Task: estimate the rev-vdW-DF2 result for the band of the C-C stretch of CH bonded to two C and Hf (2 modes per cell) at the reacting site after the step O-H* + HfCp(NMe2)3 → O-Hf(C5H5)(NMe2)2* + HNMe2 on (101) surface of α-cristobalite SiO₂ with 4.9 Q³ silanols/nm² (in-plane cell area of 1.6 nm²) (remark: the product may have lower forms).
Answer: average length of the stretching bonds 1.421 Å